Simulation summary

Ba3Rh2BiO9 (P-3m1)
functional: r2SCAN
largest spin moment on one atom: 0.817 μB

Li2MoOF5 (Cm), neutral Va_F (site 2 of 3), simulation box of 27 atoms
functional: r2SCAN
remark: doubtful: differences from other cells or methods may come from unequal k-meshes, smearings or other settings
largest spin moment on one atom: 0.923 μB

AuCoF6, two-dimensional (2D) nanosheet
functional: BEEF-vdW
largest spin moment on one atom: 2.988 μB

PbMnBr4 (P2/m)
functional: LDA
largest spin moment on one atom: 4.336 μB

KNaSmNbO5 (P4/nmm)
functional: PBEsol+SOC
remark: doubtful
largest spin moment on one atom: 4.947 μB
largest orbital moment on one atom, in size: 1.756 μB

alpha″-Fe8N, (1 0 1) surface plane, film 16.5 angstroms in thickness
functional: HISS
largest spin moment on one atom: 3.196 μB

BaMnZnF6 (P312)
functional: SCAN
largest spin moment on one atom: 4.613 μB

CuFeI4 (C2)
functional: r²SCAN+rVV10
largest spin moment on one atom: 3.714 μB

Cr2AgS4 (I4_1/amd)
functional: HSE06
largest spin moment on one atom: 2.982 μB

Ba2LaCo2TaO8 (P4/mmm), neutral La_Ba, simulation box of 28 atoms
functional: r2SCAN
largest spin moment on one atom: 2.357 μB

SnSi2N4 (Cc), neutral Va_Sn, simulation box of 28 atoms
functional: r2SCAN
remark: doubtful
largest spin moment on one atom: 0.606 μB

α-UH2O4, N_O (2-fold site), 1 of 24 replaced
functional: PBEsol
remark: doubtful
largest spin moment on one atom: 0.267 μB